Compound  Case  Functional  Remark  Transition-state energy relative to that on the clean surface, both referenced to the gas phase [eV]
cleavage of adsorbed HCOOH to adsorbed COOH plus adsorbed H on Mo(110) precovered to 1.1 PhMe per nm²  1.75 nm² cell  rev-vdW-DF2  this method missed its lab check on clean surfaces' barriers; the barrier may be too high, as the path starts above the reactants' lowest state; the clean surface's cell may differ in width  -0.05